compound	space group	theory	result
SrAg4Ge2	Cmmm	r2SCAN	unscreened Drude ħω_p 5.71 eV; lowest principal unscreened plasma frequency 4.94 eV; ħω of the lowest plasmon 11.54 eV; −ε′/ε″ (633 nm) 0.56; αs (opaque sample) 37 %; T_lum (film thickness 10 nm) 39 %
ThB2O5	C2/c	r2SCAN	2p-projected electron count per O site in the occupied bands 4.8; centre of gravity of the occupied O 2p states with respect to the top of the valence band -2.61 eV